Simulation summary

According to GGA-PBEsol, Yb$_{4}$SiSe$_{3}$ [Fmmm, No. 69] (remark: doubtful: the average over energy may be far from the value at the Fermi level itself, and can even change the other way) has a DOS near E$_{F}$ (about ±0.4 eV) of 5.861 states/eV per atom.

According to r2SCAN meta-GGA, PbSnSi$_{6}$C$_{4}$Ge$_{4}$ [Amm2, No. 38] has a DOS near E$_{F}$ (about ±0.4 eV) of 0.228 states/eV per atom.